a-InGaZnO4 model prepared by cooling at 270 K/ps, Zn atom (bonded to 4 O; 3.41 Å from the defect) at interstitial H (charge +1; as a hydroxyl; nearest metals Ga at 2.4 Å, Zn at 2.5 Å, Zn at 2.6 Å, In at 2.9 Å and Zn at 2.9 Å) by HSE06 on r²SCAN geometries (remark: such values missed their lab check; a learned potential made the glass; includes a lasting rearrangement of the glass) → QCC C_Q for Zn-67 -14.8 MHz